Within PET-OMat-S (machine-learned potential), cristobalite-type BPO4 [I-4] (-3% biaxial strain in the (001) plane) is found to have a total energy per atom referenced to zero strain of 5.674 meV/atom and an average in-plane stress (tensile positive) of -2.771 GPa.